Task: estimate the r2SCAN+rVV10 with HSE06 band edges result for a S-for-N substitution (S$_{\mathrm{N}}$) in monoclinic C$_{18}$H$_{18}$Br$_{2}$N$_{2}$ (P2$_{1}$/c) (in equilibrium with the host's decomposition products) (remark: Its formation energy is below zero at every Fermi level, so either the crystal takes up this defect in bulk, or a competing phase that would limit it isn't listed).
Answer: midgap formation energy -0.51 eV